Crystal, Case, Functional, Remark, Valence band maximum below the vacuum level [eV]
HfSTe, "atomically thin sheet, parallel-stacked bilayer with S in the hollow position", r2SCAN meta-GGA, -, 5.45
molybdenum(IV) sulfide, atomically thin sheet, HSE06 hybrid DFT, -, 6.42
antimony tritelluride, atomically thin sheet, r2SCAN meta-GGA, -, 5.02
molybdenum(IV) selenide, "atomically thin sheet, 180°-twisted bilayer, Se-on-Mo stacking", PBE+D3(BJ), -, 5.05
gallium(II) selenide, "atomically thin sheet, double layer, interlayer rotation 180°, Se–Se eclipsed across the interface", PBE+D3(BJ), -, 5.57
HfSe2, "sheet, two layers, turned 180°, Se over a hollow", DFT-LDA, -, 6.37
Bi₂Se₂Te, "atomically thin sheet, 180°-twisted bilayer, Se-on-Bi stacking", PBE0@PBE, -, 6.06
SeTeW, "atomically thin sheet, two monolayers stacked with a 180° twist, tellurium over hollow sites", BLYP, doubtful, 5.11